Simulation summary

BeLa3PS4 (space group No. 215), +1% biaxial strain in the (001) plane / PET-OMAD-S (machine-learned potential) / volume per atom 25.1 Å³ per atom
AgAlF6Mn (space group No. 102) / PBE+U / unit-cell parameter a 5.002 Å / lattice constant c 9.679 Å
CrCuFeGa (space group No. 99) / PBE / electronic DOS in a window of about ±0.4 eV centered on the Fermi energy 0.780 states/eV per atom / maximum site-projected spin moment 3.130 Bohr magnetons
Pb4SSeTe2 (space group No. 123), +1.5% shear strain between [001] and [110] / GFN1-xTB (tight binding) / strain energy 0.292 meV per atom / shear stress τ 0.220 GPa
HgMnO4Pb2 (space group No. 123), at 5 GPa / PBE / volume per atom 16.0 Å³ per atom
GaO3Sc (space group No. 148), on the lattice of InGaO3 / PBE / me* 0.51 m0
PdFe2Pt4Ni5 (space group Pmm2) / MACE-MPA-0 (machine-learned potential) (remark: without LO-TO splitting) / highest phonon wavenumber at q = 0 (without LO–TO splitting) 236 cm-1
Hg3PbSe2Te2 (space group No. 8) / MACE-MPA-0 (machine-learned potential) / softest optical mode frequency at q = 0 (negative if unstable) 11.45 cm-1